Computed values

cubic Sc-Rh-Ni-Ga compound ScRhNiGa in No. 216 by WC -> density of states N(E) averaged over approximately E_F ± 0.2 eV 0.748 states/eV per atom, Fermi velocity averaged over the Fermi surface 3.847 10⁵ m/s